Hg2TeO5 in Pna2_1
functional: r²SCAN+rVV10
net spin moment: 0.00 μB per atom

Ba2MgO3 in C2/c
functional: HSE06
net spin moment: 0.00 μB per atom

Pr2Pt4Al3 in Cmce
functional: r2SCAN
remark: 4f moments left out
net spin moment: 0.00 μB per atom

MgNi4Al8 in I4/mmm
functional: r2SCAN
net spin moment: 0.00 μB per atom

TlY5Te5 in C2/m
functional: r2SCAN
net spin moment: 0.00 μB per atom

K4MgCl6 in Im-3m
functional: r²SCAN+rVV10
net spin moment: 0.00 μB per atom

Ti4GeN3 in P6_3/mmc
functional: PBEsol
net spin moment: 0.00 μB per atom

Lu2(CN2)3 in R-3c
functional: HSE06
net spin moment: 0.00 μB per atom

Cd4ZnS5 in R3m
functional: r²SCAN+rVV10
net spin moment: 0.00 μB per atom

Mg2Pd5Al in Pbam
functional: r2SCAN
net spin moment: 0.00 μB per atom

Sc2CuSi3 in Fmmm
functional: r2SCAN
net spin moment: 0.00 μB per atom

Li3B3As2O9 in P21/c
functional: r²SCANh
net spin moment: 0.00 μB per atom

Zr3In in P4/mmm
functional: r²SCAN+rVV10
net spin moment: 0.00 μB per atom

alpha-Hg in R-3m
functional: vdW-DF-cx
net spin moment: 0.00 μB per atom

Sc3TaRh4 in Im-3m
functional: r2SCAN
net spin moment: 0.00 μB per atom

FeGa2Al6 in P-62m
functional: r²SCAN+rVV10
net spin moment: 0.00 μB per atom